Rb2CuScBr6 (Fm-3m, cubic) was studied in r2SCAN+rVV10, where its E_form equals -1.65 eV per atom.
Within r2SCAN+U, Co6OF11 (Cm) is found to have a nearest-neighbour bond length d(Co–O) of 1.74 Å and a nearest-neighbour bond length d(Co–F) of 1.98 Å.
In2GaSn3 (C2/m, monoclinic) was studied in r²SCAN, where its mean Bader atomic volume of indium equals 26.2 Å^3, its mean Bader atomic volume of gallium equals 20.7 Å^3 and its mean Bader atomic volume of tin equals 28.8 Å^3.
Within r²SCAN, PdAu2Ga6 (Immm, orthorhombic) is found to have a mean Bader atomic volume of palladium of 20.5 Å^3, a mean Bader atomic volume of gold of 24.5 Å^3 and a mean Bader atomic volume of gallium of 16.0 Å^3.
Within r²SCAN, Ca2Mo2Si2C (C2/m, monoclinic) is found to have a 4d-projected electron count per Mo site in the occupied bands of 5.3, a barycentre of the filled part of the Mo 4d band referenced to the Fermi energy of -2.44 eV, a 3p-projected electron count per Si site in the occupied bands of 3.3, a barycentre of the filled part of the Si 3p band referenced to the Fermi energy of -2.58 eV, a 2p-projected electron count per C site in the occupied bands of 3.4 and a barycentre of the filled part of the C 2p band referenced to the Fermi energy of -2.89 eV.
BaMnCm2S5 (I4/mcm, tetragonal) was studied in HSE, where its computed direct gap E_g^dir equals 2.29 eV and its computed fundamental gap including spin–orbit effects equals 2.25 eV.
copper(II) tantalate (CuTa2O6) (C2/m, monoclinic) was studied in r²SCAN, where its E_form equals -2.49 eV per atom.
K2ThSnTe4 (P2/m, monoclinic) was studied in HSE, where its computed energy band gap equals 1.33 eV.
Nb12AuAl3 (Pmmm, orthorhombic) was studied in r²SCAN, where its CIELAB lightness equals 82, its colour parameter a* equals 3, its b* (CIELAB color) equals 4 and its C*_ab equals 4.
BaBPO5 (P3221) was studied in r²SCAN, where its hole effective mass in the ab plane equals 5.4 m_e and its hole effective mass along the c axis equals 0.98 m_e.
Within r²SCAN, La2AgAu (Pm, monoclinic) is found to have a N(E_F) including spin-orbit coupling of 0.67 per eV per atom.
Within r²SCAN, Sc2MgRh5B2 (P4/mbm, tetragonal) is found to have a C11 of 288 GPa, a C12 of 122 GPa, a C13 of 128 GPa, a C33 of 293 GPa, a C44 of 88.2 GPa and a C66 of 103 GPa.